DFT results

When a Ga atom (bonded to 4 O; 4.00 Å from the defect) at interstitial H (charge +1; as a hydroxyl; nearest metals Ga at 2.3 Å, Ga at 2.3 Å, Ga at 2.5 Å, Ga at 2.5 Å and Ga at 3.1 Å) in amorphous Ga2O3 is calculated with r²SCAN (remark: not checked against measurements; a learned potential made the glass; without the cell's charged background, about 0.2 eV higher per unit of positive charge; with the core hole its sign may differ), the initial-state Ga 1s binding-energy shift (relative to its element's mean in the defect-free film) is 0.03 eV and the initial-state Ga 1s binding-energy shift (relative to the same atom without the defect) is 0.05 eV.

We ran r²SCAN on a Ga atom (bonded to 4 O; to 5 O without the defect; 3.87 Å from the defect) at interstitial H (charge +1; as a hydroxyl; nearest metals Zn at 2.5 Å, In at 2.7 Å, Zn at 2.7 Å, In at 2.8 Å and In at 3.5 Å) in amorphous In-Ga-Zn oxide (In:Ga:Zn = 2:1:2) (remark: not checked against measurements; a learned potential made the glass; includes a lasting rearrangement of the glass; without the cell's charged background, about 0.2 eV higher per unit of positive charge; with the core hole its sign may differ) and found that its initial-state Ga 1s binding-energy shift (relative to its element's mean in the defect-free film) is 0.17 eV and its initial-state Ga 1s binding-energy shift (relative to the same atom without the defect) is 0.21 eV.

We ran r²SCAN on a Ga atom (bonded to 5 O; 3.25 Å from the defect) at an O vacancy holding two H (charge 0; as two H on metals; the missing O was bonded to 3 Ga; nearest metals Ga at 1.9 Å, Ga at 2.3 Å, Ga at 2.7 Å, Ga at 3.0 Å and Ga at 3.3 Å) in amorphous InGaO_x (In/Ga = 1/2) (remark: not checked against measurements; a learned potential made the glass; includes a lasting rearrangement of the glass; with the core hole its sign may differ) and found that its initial-state Ga 1s binding-energy shift (relative to its element's mean in the defect-free film) is -0.08 eV and its initial-state Ga 1s binding-energy shift (relative to the same atom without the defect) is -0.18 eV.

We ran r²SCAN on a Ga atom (bonded to 4 O; 3.84 Å from the defect) at interstitial H (charge +1; as a hydroxyl; nearest metals Ga at 2.5 Å, Ga at 2.6 Å, In at 2.7 Å, Ga at 3.2 Å and Ga at 3.4 Å) in amorphous InGaO_x (In/Ga = 1/5) (remark: not checked against measurements; a learned potential made the glass; includes a lasting rearrangement of the glass; without the cell's charged background, about 0.2 eV higher per unit of positive charge; with the core hole its sign may differ) and found that its initial-state Ga 1s binding-energy shift (relative to its element's mean in the defect-free film) is -0.48 eV and its initial-state Ga 1s binding-energy shift (relative to the same atom without the defect) is -0.21 eV.

When a Ga atom (neighbours O at 1.82, 1.86, 1.86 and 1.90 Å; nearest metal Ga at 2.90 Å; 3.57 Å from the defect) at interstitial H (charge +1; as a hydroxyl; nearest metals In at 2.5 Å, Ga at 2.6 Å, In at 2.6 Å, Ga at 2.8 Å and In at 2.8 Å) in amorphous In-Ga oxide (In:Ga = 2:1) is calculated with r²SCAN (remark: not checked against measurements; a learned potential made the glass; without the cell's charged background, about 0.2 eV higher per unit of positive charge; with the core hole its sign may differ), the initial-state Ga 1s binding-energy shift (relative to its element's mean in the defect-free film) is 0.20 eV and the initial-state Ga 1s binding-energy shift (relative to the same atom without the defect) is 0.30 eV.

We ran r²SCAN on a Ga atom (neighbours O at 1.84, 1.86, 1.87 and 1.94 Å; nearest metal Ga at 2.97 Å; 2.35 Å from the defect) at interstitial H (charge +1; as a hydroxyl; nearest metals Ga at 2.3 Å, Ga at 2.8 Å, Ga at 2.9 Å, Zn at 2.9 Å and Ga at 3.1 Å) in amorphous GaZnO_x (Ga/Zn = 5/1) (remark: not checked against measurements; a learned potential made the glass; without the cell's charged background, about 0.2 eV higher per unit of positive charge; with the core hole its sign may differ) and found that its initial-state Ga 1s binding-energy shift (relative to its element's mean in the defect-free film) is 0.46 eV and its initial-state Ga 1s binding-energy shift (relative to the same atom without the defect) is 0.31 eV.

When a Ga atom (with a share of the trapped electrons; neighbours O at 1.85, 1.86 and 1.93 Å; nearest metal Ga at 2.37 Å; 2.02 Å from the defect) at an O vacancy (charge 0; the missing O was bonded to 2 Ga and 1 Zn; nearest metals Ga at 1.0 Å, Ga at 2.0 Å, Zn at 2.4 Å, Zn at 3.1 Å and Zn at 3.6 Å) in amorphous In-Ga-Zn-O (In:Ga:Zn = 1:3:6) is calculated with r²SCAN (remark: not checked against measurements; a learned potential made the glass; with the core hole its sign may differ), the initial-state Ga 1s binding-energy shift (relative to its element's mean in the defect-free film) is -0.18 eV and the initial-state Ga 1s binding-energy shift (relative to the same atom without the defect) is 0.04 eV.

When a Ga atom (neighbours O at 1.80, 1.85, 1.88 and 1.90 Å; nearest metal Zn at 3.07 Å; 2.41 Å from the defect) at interstitial H (charge +1; as a hydroxyl; nearest metals Ga at 2.4 Å, Zn at 2.4 Å, Zn at 2.5 Å, Ga at 2.6 Å and Zn at 2.7 Å) in amorphous GaZnO_x (Ga/Zn = 1/5) is calculated with r²SCAN (remark: not checked against measurements; a learned potential made the glass; without the cell's charged background, about 0.2 eV higher per unit of positive charge; with the core hole its sign may differ), the initial-state Ga 1s binding-energy shift (relative to its element's mean in the defect-free film) is 0.31 eV and the initial-state Ga 1s binding-energy shift (relative to the same atom without the defect) is 0.33 eV.

When a Ga atom (bonded to 4 O; 2.06 Å from the defect) at an O vacancy (charge +2; the missing O was bonded to 3 Ga; nearest metals Ga at 1.9 Å, Ga at 1.9 Å, Ga at 2.1 Å, Ga at 3.2 Å and Zn at 3.5 Å) in amorphous GaZnO_x (Ga/Zn = 2/1) is calculated with r²SCAN (remark: not checked against measurements; a learned potential made the glass; includes a lasting rearrangement of the glass; without the cell's charged background, about 0.2 eV higher per unit of positive charge; with the core hole its sign may differ), the initial-state Ga 1s binding-energy shift (relative to its element's mean in the defect-free film) is 0.58 eV and the initial-state Ga 1s binding-energy shift (relative to the same atom without the defect) is 0.28 eV.

We ran r²SCAN on a Ga atom (bonded to 4 O; 3.17 Å from the defect) at interstitial H (charge -1; as a hydroxyl; nearest metals Zn at 2.4 Å, Zn at 2.5 Å, Ga at 2.9 Å, Ga at 3.2 Å and In at 3.3 Å) in amorphous In-Ga-Zn-O (In:Ga:Zn = 3:1:2) (remark: not checked against measurements; a learned potential made the glass; it may ionize in a larger cell; metals trap two of the electrons, and in HSE06 such forms are almost never as stable as charge +1; includes a lasting rearrangement of the glass; without the cell's charged background, about 0.2 eV higher per unit of positive charge; with the core hole its sign may differ) and found that its initial-state Ga 1s binding-energy shift (relative to its element's mean in the defect-free film) is -0.07 eV and its initial-state Ga 1s binding-energy shift (relative to the same atom without the defect) is -0.08 eV.

We ran r²SCAN on a Ga atom (bonded to 4 O; 3.36 Å from the defect) at an O vacancy (charge +2; the missing O was bonded to 2 Ga and 1 Zn; nearest metals Ga at 1.7 Å, Ga at 2.0 Å, Zn at 2.3 Å, Ga at 2.6 Å and Ga at 2.7 Å) in amorphous Ga-Zn oxide (Ga:Zn = 1:1) (remark: not checked against measurements; a learned potential made the glass; without the cell's charged background, about 0.2 eV higher per unit of positive charge; with the core hole its sign may differ) and found that its initial-state Ga 1s binding-energy shift (relative to its element's mean in the defect-free film) is 0.46 eV and its initial-state Ga 1s binding-energy shift (relative to the same atom without the defect) is 0.49 eV.

When a Ga atom (bonded to 5 O; 3.96 Å from the defect) at an O vacancy holding one H (charge -1; as H on metal; the missing O was bonded to 1 In, 1 Ga and 2 Zn; nearest metals Zn at 1.9 Å, Zn at 2.0 Å, Ga at 2.2 Å, In at 2.2 Å and Ga at 3.4 Å) in amorphous In-Ga-Zn oxide (In:Ga:Zn = 1:4:1) is calculated with r²SCAN (remark: not checked against measurements; a learned potential made the glass; metals trap two of the electrons, and in HSE06 such forms are almost never as stable as charge +1; includes a lasting rearrangement of the glass; without the cell's charged background, about 0.2 eV higher per unit of positive charge; with the core hole its sign may differ), the initial-state Ga 1s binding-energy shift (relative to its element's mean in the defect-free film) is 0.04 eV and the initial-state Ga 1s binding-energy shift (relative to the same atom without the defect) is -0.09 eV.